Ge(100)-(2×1) surface made up of H–Ge–Ge–OH dimers with all OH groups on one side of the row, band of the bend of OH bonded to Ge and Hf (the lower in wavenumber of 2 such; one mode per cell) at the reacting site after the step O-H* + HfCl4 → O-HfCl3* + HCl, cell area 1.3 nm² by GGA-PBEsol (remark: the product may have lower forms) => band position (harmonic approximation) 574 cm-1
(11-20)-plane 180° domain wall of wz-CdS, (11-20) armchair IDB, ε<sub>xx</sub> = ε<sub>yy</sub> = +3% with z ∥ c by r2SCAN meta-GGA (remark: not checked against measurements) => domain wall formation energy per unit area 91.7 mJ/m², domain-wall sideways-motion barrier per unit area (entire wall advancing one step) 67.9 mJ/m², ΔP between the adjacent domains 93.6 μC cm⁻²
pair of neutral Li and C atoms in vacuum, lowest-energy electronic solution found, classical scattering integral over the repulsive part of the pair potential, energy as E<sub>CM</sub> by scalar-relativistic LDA (remark: not checked against measurements) => momentum transfer cross-section σ<sub>mt</sub> at a collision energy of 100 eV 0.731 Å², momentum transfer cross-section σ<sub>mt</sub> at a collision energy of 300 eV 0.319 Å², momentum transfer cross-section σ<sub>mt</sub> at a collision energy of 1000 eV 0.101 Å², momentum transfer cross-section σ<sub>mt</sub> at a collision energy of 3000 eV 0.0259 Å²
alpha-quartz SiO<sub>2</sub> (P3<sub>2</sub>21, No. 154), complex formed by boron incorporated on the silicon sublattice and nitrogen incorporated on the oxygen sublattice (B<sub>Si</sub>–N<sub>O</sub>), charge +1, C1 symmetry, local vibrational mode: the 2nd highest of 3 by r2SCAN meta-GGA (remark: may lie within the host's longitudinal optical band) => fraction of the mode's kinetic energy localized on the defect's B atom 0.29, fraction of the mode's kinetic energy on an O atom 1.33 Å from the defect's B (larger fraction of 2 such atoms) 0.27, fraction of the mode's kinetic energy on an O atom 1.33 Å from the defect's B (smaller fraction of 2 such atoms) 0.24, fraction of the mode's kinetic energy localized on the defect's N atom 0.06, fraction of the mode's kinetic energy on one O atom 1.34 Å from the defect N atom 0.04, inclination to the c axis of the motion of the boron atom in the defect 20 deg